Calculated properties

## LiAsTeO6 [P321]
HSE06 results
calculated bandgap energy: 3.70 eV

## NiSbAsO₆ [P312, trigonal]
HSE06 results
formation energy per atom: -1.32 eV atom⁻¹

## ilmenite-type zinc metasilicate
G0W0@r2SCAN results
calculated difference between the direct and fundamental G0W0 band gaps without excitonic effects: 0.21 eV

## Ca₃PbSe₃S [Pm3̄m, cubic]
r2SCAN+rVV10 results
formation energy per atom: -1.92 eV atom⁻¹

## Hf₃Sn₂O₈ [P2₁/c, monoclinic]
HSE06 results
calculated bandgap energy: 1.79 eV

## HfNi₆Si₄ [P6̄m2, hexagonal]
r2SCAN results
formation energy per atom: -0.64 eV atom⁻¹

## Zn₂AsCl [P4₁2₁2, tetragonal]
r2SCAN+rVV10 results
formation energy per atom: -0.60 eV atom⁻¹

## Rb2Li2HfTe4 [C222], (010) surface
r2SCAN+rVV10 results
ionization potential: 3.20 eV

## CsCuSnS3 [C2/c]
r2SCAN+rVV10, with faces that a learned potential relaxed and DFT didn't results
formation energy of a 5 nm nanoparticle from MLIP-relaxed slabs (no DFT relaxation): -0.735 eV atom⁻¹

## SrRuSb₂ [Cmcm, orthorhombic]
r2SCAN results
ρ_calc: 7.25 g cm⁻³
cohesive energy: 3.85 eV atom⁻¹
density of states at the Fermi level: 0.421 per eV per atom

## CsTa₈Te₁₂ [P1̄, triclinic]
vdW-DF-cx results
formation energy per atom: -0.38 eV atom⁻¹

## Mg45Cd3N32 [R3]
r2SCANh results
calculated bandgap energy: 2.46 eV

## Na₂La₂Cu(BO₃)₃ [Amm2, orthorhombic]
r2SCAN results
V/N: 12.5 Å^3/atom

## Na₄Ca₂GeSe₂ [P3̄m1, trigonal]
r2SCAN results
V/N: 27.8 Å^3/atom

## CuMg₂O₃ [P4/nmm, tetragonal]
r2SCAN+U+rVV10 results
maximum local moment m_max: 0.66 μ_B
magnetic polarization J: 0.00 T
magnetic energy difference ΔE = E_other − E_FM (lowest-energy other order): -100 meV per magnetic atom

## BaLaPdPt [Pmmn, orthorhombic]
r2SCAN+rVV10 results
ρ_calc: 8.78 g cm⁻³
E_hull (compound itself excluded from the hull): 14 meV per atom
cohesive energy: 5.14 eV atom⁻¹
density of states at the Fermi level: 0.65 per eV per atom

## Tl₂RuO₆ [P4₂/mnm, tetragonal]
r2SCAN results
incompressibility: 127 GPa

## WPN [P6̄m2, hexagonal], (0001) surface
r2SCAN results
surface energy γ: 1.70 J m-2

## calcium orthovanadate (Ca₃V₂O₈) [R3̄m, rhombohedral]
r2SCAN+rVV10 results
V/N: 12.6 Å^3/atom

## LuZrSn [P4/nmm], (001) surface
r2SCAN results
surface energy γ: 0.81 J m-2

## Ni3SnBi [Pnma]
r2SCAN+rVV10 results
rigidity modulus: 52 GPa
E-modulus: 138 GPa

## Rb₂HgI₂Cl₂ [P2₁/m, monoclinic], (1 0 0) surface
r2SCAN+rVV10 results
surface energy γ: 0.18 J m-2

## Mo₆Se₇ [P1, triclinic]
r2SCAN results
formation energy per atom: -0.44 eV atom⁻¹

## Sc6Hf4C8Sb [P2/m]
r2SCAN results
V/N: 15.3 Å^3/atom

## ScCoSi [P4/nmm, tetragonal], (0 0 1) surface
RPBE results
ΔE_N (RPBE): -0.87 eV

## MgCdS₂ [R32, rhombohedral], (011̄2) surface
r2SCAN results
ionization potential: 6.19 eV

## LaCuOI₂ [P2₁/m, monoclinic], (0 0 1) surface, alternate slab termination
r2SCAN results
surface energy γ: 0.36 J m-2

## AcWO₄ [Cmcm, orthorhombic]
r2SCAN results
net spin moment: 0.00 μB/atom

## NaScSiO₄ [Pnma, orthorhombic]
HSE06 results
calculated bandgap energy: 6.36 eV

## Y₃ZrTiPt₃ [P3̄1m, trigonal]
r2SCAN results
remark: the magnetic order is undecided
net spin moment: 0.00 μB/atom

## CsAuSn₁₅Te₁₅ [P1, triclinic]
r2SCAN+rVV10 results
incompressibility: 31 GPa

## Y₁₁GaW₁₂O₄₈ [P1, triclinic]
r2SCAN+U results
remark: the magnetic order is undecided
net spin moment: 0.17 μB/atom